Computed values

non-crystalline InGaZnO₄ formed by cooling at 270 kelvin per picosecond, O atom (bonded to 1 In, 1 Ga and 1 Zn; 3.10 Å from the defect) at interstitial H (charge -1; as H on metal; nearest metals In at 1.8 Å, Zn at 2.0 Å, Zn at 2.5 Å, Ga at 3.2 Å and Zn at 3.2 Å)
functional: LAK on r2SCAN geometries
remark: such values missed their lab check; a learned potential made the glass; usually not the lowest form at this charge; includes a lasting rearrangement of the glass
quadrupole coupling C_Q of ¹⁷O: 4.56 MHz